Within r²SCAN+rVV10, a freestanding (010)-oriented ZrO2 thin film 6 cation layers thick, cut from the ferroelectric orthorhombic Pca2_1 phase (polarization along c, H2O adsorbed on both sides, 4 per side per 27 Å² surface cell) (remark: not checked against measurements; some molecules are loosely bound and turn easily; sensitive to the arrangement of H) is found to have a d_1,2 (cation layers numbered from the higher-E_vac surface) of 2.336 angstrom, a d_2,3 (cation layers numbered from the higher-E_vac surface) of 2.705 angstrom, a d_3,4 (cation layers numbered from the higher-E_vac surface) of 2.369 angstrom, a d_4,5 (cation layers numbered from the higher-E_vac surface) of 2.685 angstrom and a d_5,6 (cation layers numbered from the higher-E_vac surface) of 2.480 angstrom.

Within r²SCAN+rVV10, a freestanding (111)-oriented HfO2 thin film 3 cation layers thick, cut from the ferroelectric orthorhombic Pca2_1 phase (polarization along c, H2O adsorbed on both sides, 4 per side per 45 Å² surface cell) (remark: not checked against measurements) is found to have a vertical distance from cation layer 1 to cation layer 2, counted from the surface with positive bound charge of 2.967 angstrom and a vertical distance from cation layer 2 to cation layer 3, counted from the surface with positive bound charge of 2.948 angstrom.

a freestanding (011)-oriented Hf0.5Zr0.5O2 thin film 8 cation layers thick, cut from the ferroelectric orthorhombic Pca2_1 phase (polar axis: c, ordering: alternate Hf and Zr planes, adsorbate loading per face: 3 HF per 37 Å²) was studied in r²SCAN+rVV10 (remark: not checked against measurements), where its vertical distance from cation layer 1 to cation layer 2, counted from the surface with positive bound charge equals 1.652 angstrom, its vertical distance from cation layer 2 to cation layer 3, counted from the surface with positive bound charge equals 1.838 angstrom, its vertical distance from cation layer 3 to cation layer 4, counted from the surface with positive bound charge equals 1.784 angstrom, its vertical distance from cation layer 4 to cation layer 5, counted from the surface with positive bound charge equals 1.828 angstrom, its vertical distance from cation layer 5 to cation layer 6, counted from the surface with positive bound charge equals 1.763 angstrom and its vertical distance from cation layer 6 to cation layer 7, counted from the surface with positive bound charge equals 1.809 angstrom.